copper aluminum tungsten oxide (CuAl7W12O48) (P1, no. 1) by DFT (r2SCAN) (remark: the magnetic order is undecided) -> maximum magnetic moment on an individual atom 1.11 Bohr magnetons, J_s 0.02 T, energy advantage of parallel spin alignment over the best alternative arrangement 0.0 meV per magnetic atom